Computed values

RPBE gives the H₂O + bare TiN(111) (Ti-terminated) system (non-dissociative adsorption, θ = 1.08 nm⁻²) (remark: the slab's magnetism is unchecked; at best metastable, as a reacted form is lower in r2SCAN+rVV10) a shortest bond from adsorbate O to surface Ti of 2.28 Å.